DFT results

| crystal | space group | case | method | remark | result | experimental value |
|---|---|---|---|---|---|---|
| Na3Ag2F5 | Immm | point defect O_{F} (site 1 of 3), dopant: O, 10% | AM05 | - | M_tot per cell 0.961 μ_B; largest on-site spin moment 0.290 μ_B | - |
| Cs2TiCl3Br3 | R3m | - | PBEsol | - | formation energy per atom -1.8 eV atom⁻¹ | - |
| L12 NiPt3 | - | point defect Zn_{Pt}, dopant: Zn, 16.7% | PBEsol | doubtful | M_tot per cell 1.934 μ_B | - |
| Heusler VMn2Al | Fm-3m | - | r2SCAN | doubtful | D(E) averaged from about 0.2 eV below to about 0.2 eV above E_F 0.636 states/eV per atom; Fermi-surface average of v_F 2.323 10⁵ m/s; electron spin polarization in an energy window around E_F -89.61 %; largest on-site spin moment 1.784 μ_B | ordered moment 1.5 μB (L21, for Mn, 298 K, neutron powder diffraction) |
| NbMoPt4Si6 | Pm | point defect Co_{Pt} (site 3 of 4), 1-in-8 replacement | PBEsol | - | substitutional energy 1.0 eV | - |
| skutterudite CoAs3 | - | neutral point defect Co_{i}, Co-rich environment, 32 atoms per supercell | MACE-MPA-0+D3(BJ) (machine-learned potential) | - | formation enthalpy 1.3 eV | - |
| Sn2SiGeO8 | Immm | - | LDA | - | electron effective mass m* 0.23 m₀ | - |
| NiSi | Pmmn | (010) surface, 4.9 Å film | BLYP | - | calculated electronic band gap 0.0 eV | bulk NiSi (Pnma): band gap 0 eV (metallic, no gap) |
| BaSrO2(110) | P4/mmm | film thickness 5.4 Å | PBEsol | - | calculated lowest direct band-gap energy E_dir 1.724 eV | - |
| Na2Ag3Cl5(010) | C2/m | film thickness 7.9 Å | HSEsol | - | IP 6.2 eV | - |
| B20 CoGe | - | - | PBE | - | formation energy per atom -0.2 eV atom⁻¹ | - |
| orthorhombic Ca2Si | Pnma | neutral Ca vacancy (3-fold site), 24-atom cell, Ca-rich | r2SCAN+D3(BJ) | doubtful: it includes the strain energy of another functional's geometry | formation enthalpy 3.1 eV | - |